Simulation summary

r²SCAN+rVV10 gives a short-circuited TiN(111)/Al0.67Sc0.33N(0001)/TiN(111) capacitor with a wurtzite film and Ti-terminated electrodes (8 cation planes thick, ordered alloy with zigzag chains of the rarer cation, rock-salt TiN strained to fit the film, abrupt single-domain model, with 2/3 N added for each outermost cation at its top interface, polarized away from the top interface, at the interface that the polarization points away from) (remark: not checked against measurements; the electrode is strained by up to 5.6%; an electrode reconstructed) a number of contacts from film N to electrode Ti, normalized by interface area of 36.2 per nm², a d_min(N_film–Ti_electrode) of 1.94 Å, an average length of interfacial contacts between N atoms of the film and Ti atoms of the electrode of 2.04 Å, a number of contacts from film Al to electrode Ti, normalized by interface area of 7.2 per nm², a d_min(Al_film–Ti_electrode) of 2.54 Å and an average length of interfacial contacts between Al atoms of the film and Ti atoms of the electrode of 2.87 Å.